Task: estimate the BEEF-vdW result for monoclinic Be₄Mg₂SeTe₅ (space group Cm, no. 8) (at 1 GPa) (remark: doubtful).
Answer: hole effective mass mh* harmonically averaged over directions 0.398 m0